DFT results

crystal	space group	method	result
Ca2AuO2Br	No. 166	DD-RSH-CAM	calculated band-gap energy 5.02 eV
NbPtGe	No. 11	HSE06	enthalpy of formation -0.56 eV atom⁻¹
Li2PdH4	No. 139	HSE06	calculated band-gap energy 2.39 eV
Ga3SeS	P2/m	PBEsol	volume 19.5 Å3/atom